Computed values

Within r2SCAN+rVV10, the reaction Ge-Ge + CH3OH → Ge-OCH3 + H-Ge of one molecule with one Ge-Ge bond in a-GeSe (at one 2.52 Å bond picked for a low transition state and for a low product, with the attacked Ge bonded to 3 Se and 1 Ge, and the leaving Ge to 2 Se and 2 Ge at angles of 96°, 102° and 140° to the bond, at the transition state) (remark: a learned potential made the glass; other bonds change too; a higher saddle may lie on the way) is found to have an imaginary wavenumber with the rest of the glass held still of 814 cm-1, a distance from the attacked Ge to the leaving Ge of 3.99 Å, a distance from the attacked Ge to the molecule's O of 1.86 Å, a distance from the molecule's O to the transferred H of 1.30 Å and a distance from the leaving Ge to the transferred H of 1.68 Å. Within r2SCAN+rVV10, the reaction Si-O + NH3 → Si-NH2 + H-O of one molecule with one Si-O bond in amorphous SiO2 of low density (at one 1.63 Å bond picked for a low transition state, with the attacked Si bonded to 4 O, and the leaving O to 2 Si at an angle of 125° to the bond, at the transition state) (remark: the glass is a bond-switching model) is found to have an imaginary wavenumber with the rest of the glass held still of 305 cm-1, a distance from the attacked Si to the leaving O of 2.48 Å, a distance from the attacked Si to the molecule's N of 1.82 Å, a distance from the molecule's N to the transferred H of 1.14 Å and a distance from the leaving O to the transferred H of 1.34 Å. The reaction Si-C + H2S → Si-SH + H-C of one molecule with one Si-C bond in hydrogen-free silicon oxycarbide glass with 9 atomic percent carbon (simulated as Si₄₂C₁₀O₆₄) (at one 2.05 Å bond picked for a low transition state, with the attacked Si bonded to 2 O and 2 C, and the leaving C to 4 Si at angles of 100°, 101° and 113° to the bond, at the transition state) was studied in r2SCAN+rVV10 (remark: the glass is a bond-switching model), where its imaginary wavenumber with the rest of the glass held still equals 227 cm-1, its distance from the attacked Si to the leaving C equals 3.13 Å, its distance from the attacked Si to the molecule's S equals 2.33 Å, its distance from the molecule's S to the transferred H equals 1.45 Å and its distance from the leaving C to the transferred H equals 1.86 Å. The reaction Si-C + HBr → Si-Br + H-C of one molecule with one Si-C bond in hydrogenated amorphous SiC with 42 atomic percent hydrogen (simulated as Si₄₀C₄₄H₆₀) (at one 1.88 Å bond picked for a low transition state, with the attacked Si bonded to 3 C and 1 Si, and the leaving C to 2 H and 2 Si at angles of 111°, 111° and 112° to the bond, at the transition state) was studied in r2SCAN+rVV10 (remark: the glass is a bond-switching model), where its imaginary wavenumber with the rest of the glass held still equals 343 cm-1, its distance from the attacked Si to the leaving C equals 2.13 Å, its distance from the attacked Si to the molecule's Br equals 3.29 Å, its distance from the molecule's Br to the transferred H equals 1.91 Å and its distance from the leaving C to the transferred H equals 1.28 Å. Within r2SCAN+rVV10, the reaction Si-O + CH3OH → Si-OCH3 + H-O of one molecule with one Si-O bond in organosilicate glass (SiCOH) with one methyl group to three Si (modelled as Si30C10O55H30) (at one 1.63 Å bond picked for a low product, with the attacked Si bonded to 3 O and 1 C, and the leaving O to 2 Si at an angle of 151° to the bond, at the transition state) (remark: the glass is a bond-switching model) is found to have an imaginary wavenumber with the rest of the glass held still of 210 cm-1, a distance from the attacked Si to the leaving O of 2.03 Å, a distance from the attacked Si to the molecule's O of 1.82 Å, a distance from the molecule's O to the transferred H of 1.06 Å and a distance from the leaving O to the transferred H of 1.42 Å.